DFT results

Formula	System	Method	Remark	Result
Cr_Mo–V_S complex in free-standing monolayer 2H-MoS2	-	rev-vdW-DF2	-	favored charge state with the Fermi energy at the gap centre 0.00 e
gas-phase dissociation ZnMe(CH2SiMe3)⁺ → ZnMe + CH2SiMe3⁺ (rearranged)	-	ωB97M-V//ωB97X-D3(BJ)	not checked against measurements	dissociation energy (T = 0 K) 1.13 eV
solid Al2(StBu)6	molecular crystal, space group P-1, 1 formula unit per primitive cell, an ordered model of a disordered crystal	rev-vdW-DF2	-	ρ 1.189 g/cc
HfO2/SiO2 on Si(001) (model 2)	O atom (bonded to 2 Si at 1.61 to 1.64 Å with an angle of 178°; 2.5 Å into the amorphous SiO2 from the Si/SiO2 interface at the channel's upper face) in a stack	PBEsol ΔSCF on HSE06 geometries	atoms' shifts narrowly missed their lab check; one small model of the interface	O 1s core-level shift relative to the mean binding energy inside the amorphous SiO2 on the channel's top face -0.02 eV; initial-state component of the O 1s binding-energy shift, referenced to the average peak position inside the a-SiO2 on the channel's top surface 0.01 eV; final-state term of ΔBE(O 1s) vs. avg. BE inside a-SiO2 on the channel's top side -0.03 eV